{"formula": "orthorhombic MgFeSnO4", "sg": "Imma, #74", "xc": "r2SCAN+U", "electron effective mass mn* (density of states) [m_e]": 0.36, "CB effective density of states at 300 K [cm⁻³]": 5.4e+18, "gap to the next-higher conduction band in the same spin channel [eV]": 1.95, "effective mass of holes [m_e]": 16, "mdh* [m_e]": 17, "Nv at 300 K [cm⁻³]": 1.7e+21}
{"formula": "orthorhombic K4BaP2S8", "sg": "Ibam, #72", "xc": "r2SCAN+rVV10", "electron effective mass mn* (density of states) [m_e]": 3.1, "CB effective density of states at 300 K [cm⁻³]": 1.4e+20, "energy offset of the second conduction band from the first [eV]": 0.01, "effective mass of holes [m_e]": 3.3, "mdh* [m_e]": 6.5, "Nv at 300 K [cm⁻³]": 4.1e+20}
{"formula": "Rb2KRuOF5", "sg": "I4mm", "xc": "DFT (r2SCAN)", "electron effective mass mn* (density of states) [m_e]": 26, "CB effective density of states at 300 K [cm⁻³]": 3.3e+21, "gap to the next-higher conduction band in the same spin channel [eV]": 0.00, "effective mass of holes [m_e]": 19, "mdh* [m_e]": 12, "Nv at 300 K [cm⁻³]": 1.1e+21}
{"formula": "triclinic RbSbSe2", "sg": "P-1, #2", "xc": "r2SCAN+rVV10", "electron effective mass mn* (density of states) [m_e]": 2.2, "CB effective density of states at 300 K [cm⁻³]": 8.3e+19, "energy offset of the second conduction band from the first [eV]": 0.01, "effective mass of holes [m_e]": 3.0, "mdh* [m_e]": 6.5, "Nv at 300 K [cm⁻³]": 4.2e+20}
{"formula": "rhombohedral LiPmTe2", "sg": "R-3m, #166", "xc": "r2SCAN+rVV10", "electron effective mass mn* (density of states) [m_e]": 1.0, "CB effective density of states at 300 K [cm⁻³]": 2.6e+19, "energy offset of the second conduction band from the first [eV]": 2.39, "effective mass of holes [m_e]": 0.52, "mdh* [m_e]": 0.98, "Nv at 300 K [cm⁻³]": 2.4e+19}
{"formula": "orthorhombic Sr4SbNTe", "sg": "Cmcm, #63", "xc": "r2SCAN+rVV10", "electron effective mass mn* (density of states) [m_e]": 0.37, "CB effective density of states at 300 K [cm⁻³]": 5.6e+18, "energy offset of the second conduction band from the first [eV]": 0.63, "effective mass of holes [m_e]": 0.57, "mdh* [m_e]": 0.89, "Nv at 300 K [cm⁻³]": 2.1e+19}
{"formula": "trigonal Cs3RbCo2Br8", "sg": "P-3m1, #164", "xc": "r2SCAN+U+rVV10", "electron effective mass mn* (density of states) [m_e]": 9.6, "CB effective density of states at 300 K [cm⁻³]": 7.4e+20, "gap to the next-higher conduction band in the same spin channel [eV]": 0.00, "effective mass of holes [m_e]": 39, "mdh* [m_e]": 18, "Nv at 300 K [cm⁻³]": 2e+21}
{"formula": "monoclinic Co3Mn3Sn2O16", "sg": "Cm, #8", "xc": "r2SCAN+U", "electron effective mass mn* (density of states) [m_e]": 10, "CB effective density of states at 300 K [cm⁻³]": 8.1e+20, "gap to the next-higher conduction band in the same spin channel [eV]": 0.01, "effective mass of holes [m_e]": 23, "mdh* [m_e]": 17, "Nv at 300 K [cm⁻³]": 1.8e+21}
{"formula": "monoclinic MgTaF6", "sg": "C2/m, #12", "xc": "DFT (r2SCAN)", "electron effective mass mn* (density of states) [m_e]": 8.3, "CB effective density of states at 300 K [cm⁻³]": 6e+20, "gap to the next-higher conduction band in the same spin channel [eV]": 0.00, "energy of the opposite-spin conduction band minimum above the CBM [eV]": 0.37, "effective mass of holes [m_e]": 18, "mdh* [m_e]": 13}
{"formula": "monoclinic La2NiScO6", "sg": "P2_1/c, #14", "xc": "r2SCAN+U", "electron effective mass mn* (density of states) [m_e]": 2.0, "CB effective density of states at 300 K [cm⁻³]": 7.1e+19, "gap to the next-higher conduction band in the same spin channel [eV]": 0.00, "effective mass of holes [m_e]": 4.9, "mdh* [m_e]": 6.0, "Nv at 300 K [cm⁻³]": 3.7e+20}
{"formula": "Co3(C4O4)2(OH)2", "sg": "C2/m", "xc": "DFT (r2SCAN)", "electron effective mass mn* (density of states) [m_e]": 4.9, "CB effective density of states at 300 K [cm⁻³]": 2.7e+20, "gap to the next-higher conduction band in the same spin channel [eV]": 0.11, "energy of the opposite-spin conduction band minimum above the CBM [eV]": 1.13, "effective mass of holes [m_e]": 3.0, "mdh* [m_e]": 3.1}
{"formula": "C30H28Cu2N6O12", "sg": "P-1", "xc": "r2SCAN+rVV10", "electron effective mass mn* (density of states) [m_e]": 13, "CB effective density of states at 300 K [cm⁻³]": 1.1e+21, "gap to the next-higher conduction band in the same spin channel [eV]": 0.92, "effective mass of holes [m_e]": 13, "in-plane hole mass [m_e]": 11, "mdh* [m_e]": 7.1}